DFT results

tetragonal BeNaAs (#129)
functional: PBEsol+D3(BJ)
remark: without LO-TO splitting
highest phonon wavenumber at q = 0 (without LO–TO splitting): 554 cm^-1

trigonal SnCSi (#156)
functional: DFT-LDA
V/N: 16 Å^3/atom

Sr6SnS8 (Fm-3m)
functional: SCAN
remark: doubtful: it includes the strain energy of another functional's geometry
formation enthalpy: -2.1 eV/atom

MgO (I4/m)
functional: B3LYP
calculated band gap E_g: 5.3 eV
measured: MgO (rock-salt, Fm-3m): band gap = 7.8 eV (approximate)

cubic GaLiRb₂F₆ (#225)
functional: DFT (PBEsol)
remark: without LO-TO splitting
highest phonon wavenumber at q = 0 (without LO–TO splitting): 494 cm^-1

ScRhCuAu (Pmmm)
functional: DFT (PBEsol)
bulk modulus K: 167 GPa

tetragonal Au₄V (#139), -3% isotropic strain within the (001) plane
functional: DFT-LDA
calculated band gap E_g: 0.0 eV

rhombohedral CuLa₂ (#166)
functional: DFT-LDA
calculated band gap E_g: 0.0 eV

rhombohedral Ag₄SrP₂ (#166)
functional: r2SCAN meta-GGA
V/N: 20 Å^3/atom

triclinic KHBrI (#1)
functional: AFQMC
crystal binding energy relative to isolated atoms: 2.441 eV/atom

monoclinic ZrYBa₂O₆ (#12)
functional: HSE06 hybrid DFT
Debye temperature (elastic): 416.2 K

trigonal SnTi₂Sr₃O₉ (#164), -3.6% strain along the [112̄0] axis, no transverse cell relaxation
functional: r2SCAN+rVV10
E_strained − E_unstrained: 17.99 meV/atom
uniaxial stress σ (positive in tension): -13.49 GPa